Calculated properties

1. hexagonal close-packed Mg, under biaxial strain of -3.6% in the (112̄0) plane, other dimensions fixed: DFT-PBEsol (remark: doubtful) electronic density of states near the Fermi level (within about 0.2 eV) 0.361 states/eV per atom
2. Sn2GeSi in P-4m2: DFT (LDA) (remark: without LO-TO splitting) highest-frequency Γ mode without LO–TO splitting 347 cm-1
3. LiInO in No. 123, under biaxial strain of -2.25% in the (001) plane, other dimensions fixed: DFT-PBEsol (remark: without LO-TO splitting) highest-frequency Γ mode without LO–TO splitting 377 cm-1
4. ZrGe₂SiO₈ in No. 143: SevenNet-0 (machine-learned potential) average volume per atom 20.2 Å³ per atom
5. MnTiBa₂O₆ in No. 123: RPBE (remark: not the ground state) maximum local spin moment 2.899 μ_B
6. Ni3Au2CuSn6 in P-3m1: DFT-PBE ΔHf -0.20 eV atom⁻¹
7. TiY₃O₆ in No. 189, (0001) plane strained biaxially by -1%: DFT (r2SCAN) out-of-plane strain normal to (0001) 0.749 %
8. TiIn₂MnO₆ in No. 187, uniaxial strain ε = -2% along [112̄0]: DFT (LDA) magnetic moment 0.35 μB/atom
9. GaBN₂ in No. 187: DFT (LDA) conduction-band effective mass 0.53 m0
10. Au9InSn2 in P2, +2.4% biaxial strain in the (001) plane: DFT-PBEsol average volume per atom 18.5 Å³ per atom
11. Mn₂PCl in No. 166, P = 4.5 GPa: PBE+U computed min. direct gap 2.317 eV
12. NiBrI, nanosheet, with the lattice vectors of NiClI: DFT-PBEsol average nearest-neighbor distance 2.553 angstrom, geometric thickness (center to center of the outermost atoms) 2.926 angstrom, average distance from the Br site to its 3 nearest neighbors 2.515 angstrom